{"compound": "monoclinic HfO2", "space_group": "P21/c", "system": "Si on Hf's site next to a vacancy of O, charge -1, spin 1/2, on the O site with 3 Hf at a mean 2.08 Å, about C1 symmetry, nucleus: Si with 2 O at 1.70 to 1.74 Å and 1 Hf at 2.75 Å, part of the defect and with the most spin", "method": "r2SCAN on HSE06 geometries", "local spin population from Voronoi analysis [electrons]": 0.511}
{"compound": "4H-carborundum", "space_group": "P6_3mc, no. 186", "system": "Ni at an interstitial site, 4H polytype, charge +1, spin 1/2, about Cs symmetry, nucleus: Si with 4 C at 1.85 to 1.89 Å, 3.79 Å from the atom with the most spin, mean of 2 alike", "method": "DD-PBE0 on HSE06 geometries", "local spin population from Voronoi analysis [electrons]": 0.011}
{"compound": "diamond cubic Si", "space_group": "Fd-3m", "system": "In on Si's site next to a vacancy of Si, charge -1, spin 1, about D3d symmetry, nucleus: Si with 4 Si at 2.36 to 2.38 Å, 3.94 Å from the atom with the most spin, mean of 6 alike", "method": "r2SCAN on HSE06 geometries", "local spin population from Voronoi analysis [electrons]": 0.013}